D019 MoCo3 (P63/mmc), Ni substituting for Mo, 1 in 6; PBEsol; substitution energy 1.35 eV
orthorhombic CdZn$_{3}$Se$_{2}$Te$_{2}$ (Amm2, no. 38), antimony-on-tellurium substitution (next to 2 Cd and 2 Zn), 1 in 8; r2SCAN; substitution energy 1.63 eV
tetragonal Ti$_{3}$Pt$_{2}$Ga (P4/mmm, no. 123), germanium-on-gallium substitution, 1 in 4; vdW-DF2 (remark: doubtful: it includes the strain energy of another functional's geometry); substitution energy 0.12 eV
TeO3 (P6322), Ta substituting for Te, 1 in 12; LDA (remark: doubtful: it includes the strain energy of another functional's geometry); substitution energy -5.36 eV